Computed values

formula & symmetry & case & functional & result \\
\hline
Na3MgTaO5 & P-1 & (-113) surface & r2SCAN+rVV10 & surface energy γ 1.0 J m⁻² \\
NaAgBiSnO$_6$ & C2, monoclinic & - & DFT (r2SCAN) & crystallographic density D$_x$ 6.29 g/cm³; atomization energy per atom 3.72 eV/atom \\
Fe$_3$BeSi$_2$ & P$\bar{3}$m1, trigonal & - & DFT (r2SCAN) & magnetic moment per atom 0.2 Bohr magnetons per atom \\
WMoN$_4$ & C2, monoclinic & - & DFT (r2SCAN) & magnetic moment per atom 0.0 Bohr magnetons per atom \\
Si2O3NH & R3m & - & r2SCAN+rVV10 & magnetic moment per atom 0.0 Bohr magnetons per atom \\
Cs$_2$K$_2$LiInSn$_3$ & Cc, monoclinic & - & hybrid DFT (HSE06) & calculated band gap 0.9 eV \\
Sr2Sc2Se5 & C2/c & - & DFT (r2SCAN) & E$_{form}$ -2.1 eV/atom \\
Zn$_2$B$_6$Sb$_5$ & C2/m, monoclinic & spin-restricted & r2SCAN+rVV10 & crystallographic density D$_x$ 5.64 g/cm³; atomization energy per atom 4.23 eV/atom; electronic density of states at the Fermi level N(E$_F$) 0.064 per eV per atom \\
Fe$_6$SnSb & P$\bar{6}$m2, hexagonal & - & DFT (r2SCAN) & maximum on-site magnetic moment 2.77 Bohr magnetons; saturation magnetic polarisation J$_s$ 1.64 T; abs((N_↑ − N_↓)/(N_↑ + N_↓)) at E$_F$ 44 %; min(E$_{non}$-FM) − E$_{FM}$ 52 meV per magnetic atom \\
InCr$_2$BS$_6$ & R$\bar{3}$, rhombohedral & - & r2SCAN+rVV10 & crystallographic density D$_x$ 3.84 g/cm³; energy above the convex hull of competing phases 54 meV/atom; atomization energy per atom 4.28 eV/atom \\
Ba$_2$Sb$_2$Te$_5$ & Pnnm, orthorhombic & - & r2SCAN+rVV10 & crystallographic density D$_x$ 5.82 g/cm³; energy above the convex hull of competing phases 7 meV/atom; atomization energy per atom 3.52 eV/atom \\
Na$_7$VO$_6$ & Pna2$_1$, orthorhombic & - & DFT (r2SCAN) & G-modulus 23 GPa; elastic modulus 59 GPa \\